Pd2AlGa (space group P4/mmm), 1 + 1 superlattice | rev-vdW-DF2 | heat of formation: -0.7 eV atom⁻¹
Nb₆TlIn (space group Pm3̄), 1/1 superlattice | DFT-HSE06 (remark: doubtful: it includes the strain energy of another functional's geometry) | heat of formation: 0.0 eV atom⁻¹
Sn₂Zn₂TeSSe₂ (space group P3m1), 1/1 superlattice | vdW-DF2 (remark: doubtful: it includes the strain energy of another functional's geometry) | heat of formation: -0.4 eV atom⁻¹
RbF (space group Cmcm) | r2SCAN+rVV10 | heat of formation: -2.9 eV atom⁻¹; vs lab value: RbF (Fm-3m): formation enthalpy -133.23 kcal/mol (298 K)
CaCoAuSiGe (space group Imm2), 1 + 1 superlattice | PET-OMat-S (machine-learned potential) | heat of formation: -0.4 eV atom⁻¹
SiGeSe2S2 (space group P1), 1 + 1 superlattice | PET-MAD-S 1.6+D3(BJ) (machine-learned potential) | heat of formation: -0.5 eV atom⁻¹
HfZrTi2Se2Te6 (space group Pm), 1 + 1 superlattice | DFT (LDA) (remark: doubtful: it includes the strain energy of another functional's geometry) | heat of formation: -0.9 eV atom⁻¹
CoAg₂NiAl₄ (space group Pmmm) | DFT-HSE06 (remark: doubtful: it includes the strain energy of another functional's geometry) | heat of formation: -0.3 eV atom⁻¹
Ba4Pt2AuZn (space group P-6m2) | DFT (LDA) (remark: doubtful: it includes the strain energy of another functional's geometry) | heat of formation: -0.5 eV atom⁻¹
Sc₃Ru₂Fe (space group P4/mmm) | AM05 (remark: doubtful: it includes the strain energy of another functional's geometry) | heat of formation: -0.3 eV atom⁻¹
TaNi2 (space group I4/mmm) | MS2 (remark: doubtful: it includes the strain energy of another functional's geometry) | heat of formation: -0.3 eV atom⁻¹
CVMo (space group P3m1), 3/3 superlattice | DFT-PBEsol | heat of formation: -0.3 eV atom⁻¹
NiAu₂Zn (space group P4/mmm) | AM05 (remark: doubtful: it includes the strain energy of another functional's geometry) | heat of formation: -0.1 eV atom⁻¹
Ba2Sr2Hg3Ga (space group Pmm2), 1 + 1 superlattice | PET-OMat-S (machine-learned potential) | heat of formation: -0.4 eV atom⁻¹
Mg₂SiAl₂ (space group P2/m) | MS0 | heat of formation: 0.1 eV atom⁻¹
LaPtGe2 (space group Cmcm) | SevenNet-l3i5 (machine-learned potential) | heat of formation: -1.0 eV atom⁻¹
ZrRu2Ge2 (space group I4/mmm) | rMS-RPBEl (remark: doubtful: it includes the strain energy of another functional's geometry) | heat of formation: -0.5 eV atom⁻¹
Ni₂CuPb (space group Pmmn) | DFT-r2SCAN | heat of formation: 0.2 eV atom⁻¹
PdCd2Cu2Au2 (space group Pmm2), 1 + 1 superlattice | DFT-PBEsol | heat of formation: -0.1 eV atom⁻¹
Ba2PtAu (space group R3m) | PET-OMat-S (machine-learned potential) | heat of formation: -0.6 eV atom⁻¹
Fe6ScAlN (space group P4/mmm), 2 + 2 superlattice | MACE-MPA-0 (machine-learned potential) | heat of formation: -0.2 eV atom⁻¹
Eu₄As₂O (space group I4/mmm) | DFT-HSE06 | heat of formation: -1.7 eV atom⁻¹
LaVN₂ (space group P4/mmm) | DFT-r2SCAN | heat of formation: -1.3 eV atom⁻¹
Sc₂CuAl₃ (space group P3m1) | MACE-MPA-0 (machine-learned potential) | heat of formation: -0.4 eV atom⁻¹